With optB88-vdW//r²SCAN+rVV10, we obtain for the reaction O-H* + Ru(EtCp)2 → O-Ru(EtCp)* + EtCpH (Ru(EtCp)2 = bis(ethylcyclopentadienyl)ruthenium) at a full inhibitor layer of 3-hexyne (bound by hexyne + H* → C6H11*; 2.7 per nm²) on non-crystalline TiO$_2$ with 4.1 surface OH groups per square nanometer (1.46 nm² periodic slab model) (remark: not checked against measurements; one patch of a glass that a learned potential made; the separated products may be too high) a reaction energy from the separated reactants to the separated products of 1.84 eV.